{"formula": "alpha-cristobalite SiO₂ (101) surface bearing 4.9 F per square nanometre", "case": "reaction Si* + F* + H(Me2amd)(g) → Si(Me2amd)* + HF(g) (Me2amd = N,N'-dimethylacetamidinate) at a top Si atom (originally bonded to 3 O and 1 F), 1.63 nm² cell", "xc": "HSE06-D3(BJ)//r2SCAN+rVV10", "remark": "not checked against measurements", "reaction energy of the ligand's uptake [eV]": 0.61}
{"formula": "amorphous HfF4", "case": "reaction HfBr2* + F* + HBr(g) → HfBr3* + HF(g) at a top Hf atom (originally bonded to 6 F), 1.39 nm² cell", "xc": "ωB97M-V//r2SCAN+rVV10", "remark": "not checked against measurements; a state may be metastable; one site of one small amorphous model", "reaction energy of the ligand's uptake [eV]": 0.44}
{"formula": "amorphous AlF₃", "case": "reaction AlH* + F* + H2(g) → AlH2* + HF(g) at a top Al atom (originally bonded to 5 F), 1.39 nm² cell", "xc": "HSE06-D3(BJ)//r2SCAN+rVV10", "remark": "not checked against measurements; a state may be metastable; one site of one small amorphous model", "reaction energy of the ligand's uptake [eV]": 2.02}
{"formula": "β-ZrF₄(100) bearing one additional ZrF₄ unit", "case": "reaction Zr* + PMe3(g) → Zr(PMe3)* at the added Zr atom (originally bonded to 6 F), 1.54 nm² cell", "xc": "r2SCAN+rVV10", "remark": "not checked against measurements; a state may be metastable", "reaction energy of the ligand's uptake [eV]": -1.50}
{"formula": "β-ZrF4(100) with one added ZrF4 unit", "case": "reaction Zr(hfac)3* + F* + Hhfac(g) → Zr(hfac)4* + HF(g) at the added Zr atom (originally bonded to 6 F), 1.54 nm² cell", "xc": "r2SCAN+rVV10", "remark": "not checked against measurements; a state may be metastable; crowded by its periodic images", "reaction energy of the ligand's uptake [eV]": 0.43}
{"formula": "F-covered monoclinic ZrO₂(1̄11), 18.0 F atoms/nm²", "case": "reaction Zr(HCOO)3* + F* + HCOOH(g) → Zr(HCOO)4* + HF(g) at a top Zr atom (originally bonded to already come out onto the surface, 6.4 Å from its site, and has 6 F), in a rebuilt form of the surface, 1.33 nm² cell", "xc": "HSE06-D3(BJ)//r2SCAN+rVV10", "remark": "not checked against measurements; includes a rearrangement of the surface; the surface has many rebuilt forms, and lower ones may exist; the surface is metastable, as it has a lower form", "reaction energy of the ligand's uptake [eV]": 0.02}
{"formula": "GaF3(01-12) at its fivefold site", "case": "reaction Ga(OCH3)2* + F* + CH3OH(g) → Ga(OCH3)3* + HF(g) at a top Ga atom (originally bonded to 5 F), 2.01 nm² cell", "xc": "r2SCAN+rVV10", "remark": "not checked against measurements; a state may be metastable", "reaction energy of the ligand's uptake [eV]": 0.56}
{"formula": "fluorinated alpha-Al₂O₃(0001), 10.2 F/nm²", "case": "reaction Al(hfac)2* + F* + Hhfac(g) → Al(hfac)3* + HF(g) at a top Al atom (originally bonded to 3 F and 3 O), in a rebuilt form of the surface, 1.37 nm² cell", "xc": "RPBE//r2SCAN+rVV10", "remark": "not checked against measurements; a state may be metastable; crowded by its periodic images; the starting site has a lower form; the surface has many rebuilt forms, and lower ones may exist", "reaction energy of the ligand's uptake [eV]": 0.82}